Computed values

* ABC-type thermal ALD process for NiSi on Ni/Si-terminated NiSi(111) (A = Ni(EtCp)2, B = SiCl4, C = H2), doses: 10 Pa for 2 s then 100 Pa for 10 s then 100 Pa for 10 s, with 5 s purges: a mean-field microkinetic model on rev-vdW-DF2 (worse than guessing on published processes) (remark: this model missed its lab check; growth from the precursor alone may be false; the model has no sink for the precursor's carbon, so any that stays limits growth; no growth of NiSi, with solid C favoured; that may be false, as this functional puts deposition too far uphill) net number of Ni atoms deposited per unit area per cycle at 200 °C 0.015 atoms/nm², net number of Si atoms deposited per unit area per cycle at 200 °C 0.00 atoms/nm², net number of Ni atoms deposited per unit area per cycle at 300 °C 0.076 atoms/nm², net number of Si atoms deposited per unit area per cycle at 300 °C 0.00 atoms/nm²